{"compound": "K2TlSbCl6", "space_group": "R3", "system": "neutral Cl vacancy (site 1 of 2), 30-atom cell", "method": "r2SCAN", "theoretical largest eigenvalue gap in the neighborhood of the Fermi level [eV]": 1.325, "theoretical occupied-unoccupied gap [eV]": 1.325}
{"compound": "Ag12Ga3Sn", "space_group": "P4/mmm, No. 123", "system": "Pb_Ga (site 2 of 2), on 1 of 6 sublattice sites", "method": "LDA", "density of states within about 0.4 eV of the Fermi energy [states/eV per atom]": 0.314}